Relaxed structures from a DFT study of Ru(EtCp)2 adsorbed on hydroxylated α-Al2O3(0001), with 15.3 bridging OH per nm²

They can include metastable forms and reference structures, such as a clean host or a free molecule. Learned potentials proposed many of the starting structures, and made any amorphous part.

A slab (Al49C14H39O84Ru), relaxed in r2SCAN+rVV10 with the first 35 atoms held:
187
Lattice="12.5758 0 0 -6.2879 10.891 0 0 0 31" pbc="T T F"
Al 0.001 0 5
Al 8.085 1.556 5
Al 3.594 3.112 5
Al -0.897 4.668 5
Al 7.187 6.224 5
Al 2.696 7.78 5
Al -1.796 9.335 5
O 11.002 0.59 5.137
O 1.299 1.069 5.137
O 3.871 1.453 5.137
O 6.511 2.146 5.137
O 9.383 2.625 5.137
O -0.621 3.009 5.137
O 2.019 3.702 5.137
O 4.892 4.181 5.137
O 7.464 4.565 5.137
O -2.472 5.258 5.137
O 0.401 5.737 5.137
O 2.972 6.121 5.137
O 5.612 6.814 5.137
O -4.091 7.293 5.137
O -1.519 7.677 5.137
O 1.121 8.369 5.137
O 3.994 8.848 5.137
O 6.565 9.233 5.137
O -3.37 9.925 5.137
O -0.498 10.404 5.137
O 2.074 10.789 5.137
Al 5.391 1.038 6.002
Al 0.899 2.594 6.002
Al 8.984 4.149 6.002
Al 4.492 5.705 6.002
Al 0.001 7.261 6.002
Al -4.49 8.817 6.002
Al 3.594 10.373 6.002
Al 2.696 0.52 6.28
Al 10.78 2.075 6.281
Al 6.289 3.631 6.281
Al 1.798 5.187 6.281
Al -2.694 6.742 6.281
Al 5.39 8.298 6.281
Al 0.899 9.854 6.28
O 4.275 0.066 7.279
O 6.79 0.56 7.277
O 9.598 0.933 7.279
O -0.216 1.622 7.28
O 2.297 2.116 7.277
O 5.108 2.49 7.278
O 7.868 3.178 7.282
O 10.382 3.671 7.278
O 0.615 4.045 7.279
O 3.378 4.733 7.281
O 5.891 5.228 7.279
O 8.699 5.601 7.28
O -1.114 6.288 7.281
O 1.4 6.782 7.28
O 4.208 7.156 7.28
O 6.97 7.845 7.282
O -3.092 8.338 7.276
O -0.283 8.711 7.277
O 2.479 9.401 7.281
O 4.993 9.894 7.279
O -4.775 10.268 7.278
Al 0.002 0 8.149
Al -1.795 9.334 8.146
Al 8.086 1.555 8.151
Al 3.596 3.111 8.151
Al -0.897 4.666 8.152
Al 7.187 6.223 8.153
Al 2.697 7.778 8.153
Al 5.389 1.038 8.61
Al 0.898 2.596 8.61
Al 8.979 4.152 8.612
Al 4.49 5.707 8.614
Al 0 7.261 8.612
Al -4.494 8.818 8.611
Al 3.591 10.373 8.612
O 8.362 0.122 9.466
O 11.185 0.478 9.466
O 1.113 0.965 9.463
O 3.87 1.681 9.455
O 6.693 2.034 9.472
O 9.195 2.522 9.465
O -0.624 3.233 9.462
O 2.203 3.592 9.469
O 4.707 4.078 9.469
O 7.463 4.79 9.467
O -2.29 5.147 9.47
O 0.214 5.631 9.468
O 2.971 6.344 9.468
O 5.796 6.703 9.471
O 8.299 7.189 9.467
O -1.52 7.899 9.461
O 1.305 8.257 9.47
O 3.807 8.743 9.467
O 6.566 9.457 9.468
O -3.191 9.81 9.466
O -0.677 10.296 9.456
Al 2.698 0.52 10.387
Al 10.776 2.074 10.381
Al 6.291 3.632 10.393
Al 1.798 5.184 10.392
Al -2.694 6.743 10.388
Al 5.39 8.299 10.39
Al 0.902 9.852 10.389
Al 12.559 0.018 10.718
Al 8.062 1.577 10.723
Al 3.574 3.128 10.72
Al -0.921 4.691 10.724
Al 7.165 6.247 10.725
Al 2.673 7.798 10.726
Al -1.812 9.353 10.709
O 6.943 0.443 11.618
H 4.827 0.622 11.598
O 9.604 1.105 11.574
O -0.414 1.555 11.608
O 2.455 1.998 11.602
H 0.327 2.185 11.573
O 5.115 2.657 11.572
O 7.666 3.099 11.63
O -2.046 3.557 11.61
O 0.62 4.208 11.569
O 3.174 4.65 11.633
O 6.042 5.114 11.616
O 8.705 5.777 11.576
O -1.321 6.213 11.628
O 1.545 6.666 11.607
O 4.215 7.325 11.572
O 6.763 7.771 11.629
O -2.934 8.229 11.616
O -0.277 8.885 11.572
O 2.275 9.322 11.629
O 5.14 9.785 11.607
O -4.772 10.453 11.597
O -2.204 10.888 11.577
H 8.419 3.714 11.652
H 3.924 5.269 11.654
H -0.565 6.824 11.652
H 7.513 8.39 11.653
H 3.031 9.932 11.653
H 7.353 0.142 12.433
H -1.653 3.284 12.442
H 6.441 4.826 12.441
H -2.518 7.92 12.425
H 5.526 9.51 12.443
H 9.744 1.399 12.474
H 2.804 1.727 12.46
H 5.249 2.924 12.482
H 0.779 4.43 12.487
H 8.859 6.055 12.479
H 1.91 6.392 12.451
H 4.382 7.586 12.478
H -0.137 9.159 12.478
H -4.643 10.794 12.487
H 0.708 1.86 13.538
H -2.946 9.881 13.545
H 5.242 0.84 13.806
H 2.705 3.644 13.853
H 11.55 0.413 13.989
H -4.68 8.356 14.084
C 1.147 2.157 14.477
C -2.613 10.288 14.486
C 4.696 0.389 14.622
C 2.202 3.109 14.649
H 6.444 10.142 14.584
H -3.35 7.364 14.686
C 5.565 10.728 14.867
C -4.286 7.856 14.971
H 4.755 10.04 15.116
H 7.575 7.082 15.256
Ru 2.842 1.18 15.473
C 0.733 1.693 15.767
C -3.068 9.917 15.791
C 4.876 0.642 16.015
C -0.393 0.749 16.044
C 2.444 3.237 16.051
C -4.046 8.825 16.124
H 11.291 1.331 16.309
H -5 9.253 16.448
H 5.579 1.335 16.451
H 3.181 3.877 16.513
C 1.542 2.367 16.737
C -2.325 10.7 16.732
H 12.424 0.153 16.93
H -3.66 8.272 16.986
H 1.477 2.235 17.807
H -2.429 10.649 17.806

A slab (Al49C14H39O84Ru), relaxed in r2SCAN+rVV10 with the first 35 atoms held:
187
Lattice="12.5758 0 0 -6.2879 10.891 0 0 0 31" pbc="T T F"
Al 0.001 0 5
Al 8.085 1.556 5
Al 3.594 3.112 5
Al -0.897 4.668 5
Al 7.187 6.224 5
Al 2.696 7.78 5
Al -1.796 9.335 5
O 11.002 0.59 5.137
O 1.299 1.069 5.137
O 3.871 1.453 5.137
O 6.511 2.146 5.137
O 9.383 2.625 5.137
O -0.621 3.009 5.137
O 2.019 3.702 5.137
O 4.892 4.181 5.137
O 7.464 4.565 5.137
O -2.472 5.258 5.137
O 0.401 5.737 5.137
O 2.972 6.121 5.137
O 5.612 6.814 5.137
O -4.091 7.293 5.137
O -1.519 7.677 5.137
O 1.121 8.369 5.137
O 3.994 8.848 5.137
O 6.565 9.233 5.137
O -3.37 9.925 5.137
O -0.498 10.404 5.137
O 2.074 10.789 5.137
Al 5.391 1.038 6.002
Al 0.899 2.594 6.002
Al 8.984 4.149 6.002
Al 4.492 5.705 6.002
Al 0.001 7.261 6.002
Al -4.49 8.817 6.002
Al 3.594 10.373 6.002
Al 2.696 0.52 6.28
Al 10.78 2.075 6.28
Al 6.289 3.631 6.281
Al 1.798 5.187 6.282
Al -2.694 6.742 6.281
Al 5.391 8.298 6.282
Al 0.899 9.854 6.28
O 4.275 0.065 7.28
O 6.79 0.56 7.277
O 9.598 0.933 7.278
O -0.217 1.622 7.279
O 2.297 2.116 7.277
O 5.107 2.489 7.279
O 7.868 3.178 7.281
O 10.382 3.672 7.278
O 0.615 4.045 7.279
O 3.377 4.733 7.282
O 5.891 5.227 7.28
O 8.699 5.601 7.28
O -1.114 6.289 7.281
O 1.4 6.782 7.279
O 4.208 7.156 7.281
O 6.97 7.845 7.282
O -3.092 8.338 7.278
O -0.283 8.711 7.278
O 2.479 9.4 7.281
O 4.993 9.893 7.278
O -4.775 10.268 7.278
Al 0.002 0 8.148
Al 8.086 1.555 8.15
Al -1.795 9.334 8.147
Al 3.595 3.111 8.152
Al -0.897 4.667 8.151
Al 7.187 6.223 8.154
Al 2.697 7.777 8.153
Al 5.388 1.039 8.61
Al 0.897 2.596 8.61
Al 8.98 4.153 8.612
Al 4.489 5.706 8.614
Al -0.001 7.26 8.612
Al -4.494 8.817 8.612
Al 3.592 10.372 8.611
O 8.363 0.121 9.463
O 11.185 0.477 9.464
O 1.113 0.963 9.46
O 3.867 1.678 9.459
O 6.695 2.033 9.467
O 9.196 2.521 9.464
O -0.624 3.234 9.461
O 2.202 3.59 9.472
O 4.705 4.076 9.469
O 7.462 4.79 9.466
O -2.289 5.148 9.468
O 0.215 5.632 9.468
O 2.971 6.342 9.469
O 5.796 6.703 9.473
O 8.298 7.189 9.469
O -1.522 7.9 9.463
O 1.307 8.256 9.468
O 3.808 8.743 9.468
O 6.566 9.456 9.468
O -3.19 9.813 9.469
O -0.679 10.297 9.459
Al 2.693 0.518 10.387
Al 10.778 2.075 10.381
Al 6.29 3.631 10.389
Al 1.797 5.183 10.395
Al -2.694 6.744 10.393
Al 5.391 8.298 10.392
Al 0.904 9.852 10.384
Al 12.557 0.017 10.715
Al 8.064 1.577 10.72
Al 3.574 3.127 10.724
Al -0.922 4.691 10.721
Al 7.164 6.246 10.728
Al 2.674 7.797 10.725
Al -1.812 9.353 10.712
O 4.092 0 11.591
O 6.945 0.441 11.611
H 4.837 0.626 11.592
O 9.606 1.103 11.57
O -0.417 1.552 11.602
O 2.447 1.996 11.602
H 0.334 2.172 11.594
O 5.119 2.652 11.56
O 7.664 3.097 11.629
O -2.05 3.558 11.606
O 0.616 4.212 11.573
O 3.17 4.645 11.639
O 6.039 5.112 11.613
O 8.706 5.773 11.573
O -1.323 6.211 11.628
O 1.549 6.665 11.613
O 4.216 7.325 11.573
O 6.766 7.77 11.635
O -2.943 8.235 11.61
O -0.274 8.879 11.564
O 2.274 9.32 11.629
O 5.141 9.785 11.612
O -4.773 10.457 11.595
H 8.417 3.712 11.65
H 3.925 5.258 11.663
H -0.571 6.827 11.653
H 7.52 8.384 11.655
H 3.03 9.932 11.651
H 7.355 0.147 12.428
H -1.668 3.298 12.447
H 6.426 4.822 12.442
H 1.929 6.383 12.448
H 5.538 9.51 12.442
H 9.76 1.381 12.472
H 2.774 1.709 12.461
H 5.288 2.867 12.476
H 0.756 4.46 12.487
H 8.878 6.024 12.48
H 4.38 7.585 12.479
H -2.572 7.964 12.454
H -0.103 9.119 12.474
H -4.676 10.8 12.489
H -2.58 10.494 13.584
H 0.008 1.894 13.714
H 5.57 1.037 13.815
H 2.344 3.251 13.807
H -4.873 9.253 14.227
C 0.534 2.191 14.611
C -2.963 10.366 14.589
H 4.845 2.349 14.748
C 1.786 2.883 14.658
C 5.592 1.55 14.778
H 6.581 1.998 14.893
C -4.192 9.718 14.926
Ru 2.01 0.915 15.613
C -2.341 10.812 15.801
C 5.279 0.592 15.923
C 0.121 1.946 15.956
C 2.14 3.049 16.03
H -0.23 10.71 15.969
H -0.784 1.437 16.251
C -4.337 9.756 16.346
H 3.028 3.539 16.403
C 1.113 2.472 16.845
H 5.321 1.123 16.879
H -5.16 9.345 16.911
C -3.194 10.423 16.884
H -2.999 10.609 17.931
C 1.064 2.514 18.34
H 0.593 3.457 18.646
H 0.768 0.401 18.69
H -0.729 1.332 18.665
H 2.09 2.551 18.72
C 0.316 1.351 18.978
H 0.333 1.429 20.066
